Simulation summary

Calculations on Y5Si3C (P63/mcm, No. 193) with r2SCAN (remark: doubtful: the average over energy may be far from the value at the Fermi level itself, and can even change the other way) yield an electronic DOS in a window of about ±0.4 eV centered on the Fermi energy of 0.497 states/eV per atom.
With AM05, we obtain for WMo3N4 (P63mc) (at 5 GPa) an electronic DOS in a window of about ±0.4 eV centered on the Fermi energy of 0.390 states/eV per atom.
Calculations on boron carbide (B13C2) with PBE yield an electronic DOS in a window of about ±0.4 eV centered on the Fermi energy of 0.208 states/eV per atom.
Calculations on Pd3Pt4CoSi8 (Pm, No. 6) (+2.4% uniaxial deformation along [100]) with r2SCAN yield an electronic DOS in a window of about ±0.4 eV centered on the Fermi energy of 0.245 states/eV per atom, a strain energy Es of 4.898 meV/atom and a uniaxial stress (tension positive) of 4.444 GPa.
With SCAN, we obtain for WSiC2 (Cm) an electronic DOS in a window of about ±0.4 eV centered on the Fermi energy of 0.316 states/eV per atom.
With PBEsol, we obtain for cubic ferrosoferric oxide (remark: doubtful) an electronic DOS in a window of about ±0.4 eV centered on the Fermi energy of 0.497 states/eV per atom and a largest on-site spin moment of 3.480 μ_B. Experimentally, Fe3O4 (Fd-3m) has an ordered moment of 3.82 μB (for Fe, A site, polarized neutron diffraction).
Calculations on Ni2CoRuSi8 (P2/m, No. 10) ((001)-plane biaxial strain: -1%) with LDA yield an electronic DOS in a window of about ±0.4 eV centered on the Fermi energy of 0.253 states/eV per atom, a strain energy Es of 2.522 meV/atom and a mean in-plane stress σ∥ (positive = tensile) of -3.145 GPa.
With PBE, we obtain for Ru4LaAs12 (Im-3, No. 204) (constrained to the LaRu4P12 lattice) an electronic DOS in a window of about ±0.4 eV centered on the Fermi energy of 0.194 states/eV per atom.
Calculations on MoW2SnS8 (P3m1, No. 156) (-3% [11-20] uniaxial strain, lateral dimensions fixed) with r2SCAN+D3(BJ) yield an electronic DOS in a window of about ±0.4 eV centered on the Fermi energy of 0.057 states/eV per atom, a strain energy Es of 12.93 meV/atom and a uniaxial stress (tension positive) of -7.304 GPa.
Calculations on Ir3WO8 (C2/m, No. 12) ((100)-plane biaxial strain: -1.5%) with PBE yield an electronic DOS in a window of about ±0.4 eV centered on the Fermi energy of 0.411 states/eV per atom.
With AM05+U, we obtain for MoLaKO4 (P4/nmm, No. 129) an electronic DOS in a window of about ±0.4 eV centered on the Fermi energy of 0.343 states/eV per atom, a spin polarisation in the vicinity of the Fermi level of 83.30 % and a largest on-site spin moment of 1.595 μ_B.
Calculations on Hf6CN5 (P-3m1, No. 164) (+1% uniaxial deformation along [1-100]) with r2SCAN yield an electronic DOS in a window of about ±0.4 eV centered on the Fermi energy of 0.264 states/eV per atom, a strain energy Es of 1.325 meV/atom and a uniaxial stress (tension positive) of 3.909 GPa.